Simulation summary

D03 LaMg$_3$ by r²SCAN => ħω_p 4.1 eV, r.m.s. band velocity at the Fermi level 0.61 ×10⁶ m/s, ħω_ln 14 meV, Allen–Dynes root-mean-square phonon frequency ω$_2$ 18 meV, λ⟨ω²⟩ 90 meV², phonon energy at which the cumulative electron-phonon coupling λ(ω) reaches half its total 10 meV
CaLaFeTiO$_6$ (Pc, no. 7) by r²SCAN+U => hull distance 13 meV atom⁻¹, density 5.35 g/cm³
gamma-MoC (P-6m2), at 600 K by r²SCAN (remark: metallic, and in good metals electrons carry most of the heat; by r2SCAN, their part is 87 W/(m K) at 300 K; the lattice part leaves out scattering by electrons, so may be too high) => κ$_{lat}$ 100 W/mK, κ$_L$ (isotopically pure) 160 W/mK, κ$_L$ at 100 nm grain size 46 W/mK, lattice heat diffusivity 29 mm²/s, constant-volume heat capacity 3.62 MJ/(m³ K), heat-capacity-weighted relative anharmonic linewidth (% of phonon frequency) 0.33
iridium silicide (Ir$_7$Si) (Fm$\bar{3}$m, no. 225) by r²SCAN => bulk modulus (K) 352 GPa